Calculated properties

AlPNCl5 (P-1) by r2SCAN+rVV10 => enthalpy of formation -1.3 eV per atom
Sc5NbGa6 (C2/m) by DFT-r2SCAN => enthalpy of formation -0.6 eV per atom
SrAg3In6 (P21/m) by DFT-r2SCAN => enthalpy of formation -0.2 eV per atom
Li4PmHo3Se8 (R-3m) by DFT-r2SCAN => enthalpy of formation -2.0 eV per atom
KLiMnS2 (I-4m2) by DFT-r2SCAN => enthalpy of formation -1.4 eV per atom
Ca2IrZn (Amm2) by DFT-r2SCAN => enthalpy of formation -0.4 eV per atom
Hf2N (R-3m) by DFT-r2SCAN => enthalpy of formation -1.3 eV per atom
C13H11CoNO6 (P-1) by r2SCAN+rVV10 => enthalpy of formation -0.4 eV per atom
TeSe2 (P21/c) by r2SCAN+rVV10 => enthalpy of formation 0.0 eV per atom
Y5MgAg6 (Immm) by DFT-r2SCAN => enthalpy of formation -0.3 eV per atom
Rb3LaU2Se6 (C2/m) by r2SCAN+rVV10 => enthalpy of formation -1.8 eV per atom
Th6BSe3S2 (C2/m) by DFT-r2SCAN => enthalpy of formation -1.7 eV per atom
BaAu2In2 (C2/m) by DFT-r2SCAN => enthalpy of formation -0.6 eV per atom
AgV2Cl8 (C2/m) by r2SCAN+U+rVV10 => enthalpy of formation -1.1 eV per atom
Yb2Co2SiC (Immm) by DFT-r2SCAN => enthalpy of formation -0.4 eV per atom
Sr8Ag2Au (C2/m) by DFT-r2SCAN => enthalpy of formation -0.2 eV per atom
LiTlY2S4 (Cmcm) by DFT-r2SCAN => enthalpy of formation -1.9 eV per atom
YCuSe2 (P1) by DFT-r2SCAN => enthalpy of formation -1.4 eV per atom
Rb2HgMnCl6 (Fm-3m) by r2SCAN+U+rVV10 => enthalpy of formation -1.6 eV per atom
AgBi2SbTe4 (P2/m) by r2SCAN+rVV10 => enthalpy of formation -0.1 eV per atom
V3W (Cmcm) by DFT-r2SCAN => enthalpy of formation 0.0 eV per atom
BaSnP2 (I-42d) by r2SCAN+rVV10 => enthalpy of formation -0.7 eV per atom
ZrTi2Zn (P4/mmm) by DFT-r2SCAN => enthalpy of formation -0.1 eV per atom
ScOsH5 (Cmcm) by DFT-r2SCAN => enthalpy of formation -0.4 eV per atom